{"compound": "AgAuCuNaS2", "space_group": "I-4m2, no. 119", "method": "HSE", "computed smallest direct gap [eV]": 2.32, "calculated density [g/cc]": 6.27}
{"compound": "TmB12C2", "space_group": "Imma", "system": "(110) surface", "method": "r²SCAN", "work function Φ [eV]": 4.43}
{"compound": "LiI", "space_group": "Fm-3m", "method": "AFQMC on cohesion (with the RPA's size correction)", "cohesive energy from auxiliary-field quantum Monte Carlo [eV per atom]": 2.94, "correlation fraction of the cohesive energy (E_coh^corr/E_coh) [%]": 31, "measured": "cohesive energy 2.8 eV per atom (from formation heats)"}
{"compound": "IrO6Sc2Sr", "space_group": "P63/m, no. 176", "method": "r²SCAN", "volume per atom [Å³ per atom]": 13.1}